rutile GeO2 (space group P42/mnm), As_{Ge}–H_{i} center, charge +1, spin 1/2, about C1 symmetry, nucleus: O with 2 Ge at 1.87 to 1.90 Å and 1 As at 1.97 Å, 1.97 Å from the atom with the most spin / HSE (remark: this charge is never the stable one) / atomic p spin population ρp (PAW sphere) 0.065 electrons
Ta2AlC (space group P63/mmc), Ag migration by the interstitial mechanism / optB86b-vdW on r2SCAN geometries (remark: not checked against measurements) / migration energy in the (001) plane 0.32 eV / solution energy at the highest saddle point, relative to bulk Ag 2.48 eV
F-covered amorphous SiO2 (4.1 F nm⁻²), band of the Si-F stretch of F bonded to Si (4 modes per cell), computational cell 1.5 nm² in area / GGA-PBEsol (remark: such values missed their lab check in r2SCAN+rVV10; one small patch, and a learned potential made the glass) / ω_harm (intensity-weighted mean) 939 cm^-1
non-crystalline InGaZnO4 with 6.9 surface OH per nm², reaction O-H* + O-SiH2(NEt2)* → (O)2SiH2* + HNEt2 (later ligand exchange; following O-H* + SiH2(NEt2)2 → O-SiH2(NEt2)* + HNEt2; the grafted Si is bonded to one O of the surface), slab model with a 1.16 nm² lateral cell / r2SCAN+rVV10 (remark: this method missed its lab check on barriers; may be largely strain; one patch of a glass that a learned potential made; the path ends above the lowest product, and the step's own rise may be far lower) / overall reaction barrier, maximum energy rise from any state to a subsequent state, including product desorption 1.61 eV
bare W(110), Cl atom (bonded to Si) of intact adsorbed SiH2Cl2, coverage 0.88 per nm² / PBEsol ΔSCF on r2SCAN+rVV10 geometries (remark: its lab check passed, but had no case like this; at best metastable, as a reacted form is lower) / Cl 2p3/2 binding energy (referenced to the Fermi level, calibrated to one measured line) 199.09 eV
an O vacancy near the interface of amorphous ZrO2 on amorphous Al2O3, 0.1 Å into the amorphous Al2O3 from interface 1 / HSE (remark: one site in one model; the glass itself may hold the carrier; the defect moves or rebonds away from this site; a lower structure may be missing; this method missed its lab check) / (+2/+1) charge transition level above the VBM of amorphous ZrO2 4.51 eV
Ta solute at the Σ9 (114)[1-10] STGB in fcc Cu, substituted for Cu, areal solute concentration 0.92 atoms/nm² / r2SCAN + Landauer transport (remark: this method missed its lab check on pure metals' clean boundaries; a lower structure may exist; may not be converged) / segregation-induced change in GB specific resistance 0.205 fΩ m² / RA 0.323 fΩ m² / mean electron reflectivity 26.8 % / Landauer G/A 0.8291 ×10¹⁵ S/m²
baddeleyite-type HfO2, Ba_{Hf}–Ba_{Hf} center, charge -1, spin 1/2, about C1 symmetry, nucleus: Hf with 8 O at 2.12 to 2.32 Å, 2.32 Å from the atom with the most spin / r2SCAN on HSE06 geometries (remark: this charge is never the stable one; the isotropic part lacks core polarization) / A_iso(¹⁷⁷Hf) -14.9 MHz / ¹⁷⁷Hf anisotropic hyperfine parameter b (A∥ = a + 2b) -0.72 MHz